{"compound": "Ru(0001) (clean surface)", "system": "full inhibitor layer of pinacolborane (bound by HBpin → BC6H12O2* + ½ H2), 1.57 nm² cell, 2.5 molecules per nm²", "method": "r²SCAN+rVV10", "vacuum level relative to the Fermi level, E_vac − EF [eV]": 3.00}
{"compound": "surface-bound CHC on the (321) facet of molybdenum", "system": "1.11 nm² cell", "method": "rev-vdW-DF2", "remark": "a forced packing, past saturation", "work function at an adsorbate density of 11.7 nm⁻² [eV]": 3.98, "mean net charge per adsorbate from Bader analysis, coverage 11.7 per nm² [e]": -0.90}
{"compound": "cobalt silicide CoSi2", "space_group": "#225", "system": "free-standing (111) slab, 1.12 nm thick,, 11 atomic layers, both faces Si-terminated and cut 1.53 Å above the next Si layer", "method": "RPBE on rescaled r²SCAN geometries", "remark": "this method missed its lab check on elements' work functions", "workfunction ϕ [eV]": 5.43}
{"compound": "Ir", "space_group": "#225", "system": "free-standing (111) slab, 0.89 nm thick,, 4 atomic layers", "method": "RPBE on rescaled r²SCAN geometries", "remark": "this method missed its lab check on elements' work functions", "workfunction ϕ [eV]": 5.38}
{"compound": "initially bare Cu(111), after adsorbing 4.6 Br per nm²", "system": "0.66 nm² cell", "method": "r²SCAN+rVV10", "remark": "this method missed its lab check on level shifts", "electronic work function [eV]": 5.05, "work function change relative to the unmodified surface [eV]": 0.10}